Computed values

Formula & Symmetry & System & Theory & Result \\
\hline
Sn$_2$S$_3$Se & - & sheet, uniaxial strain of +3% parallel to the shortest primitive vector & HSE06 & calculated VBM–CBM gap 1.79 eV \\
tetragonal ScTaO$_4$ & P$\bar{4}$m2 & - & r2SCAN & V/N 10.6 Å^3/atom \\